Calculations on one fluorine atom introduced into the amorphous W64B20N16 structure (one model cell, bottleneck saddle of the easiest infinite path, saddle neighbours W 2.02/2.07/2.31/2.41 Å, ZPE not included) with r²SCAN (remark: not checked against measurements; a cell of the glass isn't fully settled; the settled glass's own saddles weren't calculated, which makes the barrier unsure; a most stable site has a host atom moved to another place, and a lower one may have been missed; an unconverged hop may be higher; for H in metallic glasses such barriers are mostly above the measured ones; a learned potential made the glass) yield an activation energy for diffusion of 2.71 eV.
With PBEsol on rescaled r²SCAN geometries, we obtain for one sulfur atom introduced into the amorphous Ta2N structure (not ZPE-corrected, mean across cells) (remark: not checked against measurements; a most stable site has a host atom moved to another place, and a lower one may have been missed; an unconverged hop may be higher; for H in metallic glasses such barriers are mostly above the measured ones; a learned potential made the glass) an activation energy for diffusion of 3.76 eV.
With r²SCAN, we obtain for an extra C atom in amorphous WN (in one cell, at the highest saddle of the easiest endless path, with nearby atoms W 1.92, N 1.94, W 1.98, W 2.14 Å away, without zero-point energy) (remark: not checked against measurements; a cell of the glass isn't fully settled; the settled glass's own saddles weren't calculated, which makes the barrier unsure; a most stable site has a host atom moved to another place, and a lower one may have been missed; for H in metallic glasses such barriers are mostly above the measured ones; a learned potential made the glass) an activation energy for diffusion of 3.51 eV.